DFT-HSE06 predicts that O vacancy decorated with 2 F atoms near the amorphous Al2O3/amorphous SiO2 interface (a-Al2O3 side of interface 1, d = 1.2 Å) (remark: one site in one model; shallow levels aren't counted; includes a wider rearrangement of the stack) has an equilibrium charge state over the entire bandgap of amorphous Al2O3 of 0.00 e.